Calculated properties

DFT (PBEsol) gives VCo₂NiSi₂ (No. 11) (-0.5% [001] uniaxial strain) a longest distance from Co to its first shell of neighbours of 2.748 Å and a mean transverse strain of 0.194 %.
DFT (PBEsol) predicts that MgZn6O7 (C2/m) (+2.4% uniaxial strain along [010]) has a lattice constant a of 12.99 Å, a lattice constant b of 3.091 Å, a lattice constant c of 7.345 Å, a density of 6.402 g/cm³, a mean distance to the nearest neighbour of 2.103 Å and a shortest distance from Zn to its first shell of neighbours of 2.099 Å.
MACE-MPA-0 (machine-learned potential) gives GeHf2C2Sn (P3m1) a formation energy of 0.14 eV/atom.
revPBE gives orthorhombic platinum monosilicide ([001] axis strained by +3%, remaining dimensions unchanged) a density of states within about 0.2 eV of the Fermi level of 0.278 states/eV per atom, an energy relative to the unstrained cell of 10.87 meV/atom and a uniaxial stress, positive in tension of 6.845 GPa.
GFN1-xTB (tight binding) gives ordered W₀.₂₅Mo₀.₇₅S₂ (No. 25) (-1.2% (010) biaxial strain) (remark: doubtful: it relaxed to a cell whose proportions differ from the given one's by over 8%) a mean electron effective mass of 0.89 m_e.
DFT (PBE) gives InCuO (Pma2) a lowest optical phonon at the zone centre (negative if imaginary) of -30.11 cm⁻¹.
WC predicts that Si (Ia-3) has an energy relative to the diamond structure of 125.2 meV/atom.
PBE+D4 predicts that InGa₂AlO₆ (No. 8) (-0.8% (001) biaxial strain) has a mean electron effective mass of 0.23 m_e.
rev-vdW-DF2 predicts that Sn₆S (No. 163) (-1% (0001) biaxial strain) has a lattice constant a of 6.208 Å, a lattice constant c of 10.91 Å, a density of 6.785 g/cm³, a mean distance to the nearest neighbour of 2.846 Å, a shortest distance from S to its first shell of neighbours of 2.846 Å and a longest distance from S to its first shell of neighbours of 2.846 Å.
DFT (PBEsol) predicts that InGa2N3 (I-4m2) (-1% uniaxial strain along [001]) has a lowest optical phonon at the zone centre (negative if imaginary) of 122.7 cm⁻¹.
DFT (PBEsol) gives Pb₂ZrSiO₆ (No. 99) a hole mass (harmonic mean over directions) of 0.562 m_e.
DFT (PBE) gives Cd₃SnSe₃Te (No. 156) a hole mass (harmonic mean over directions) of 0.447 m_e.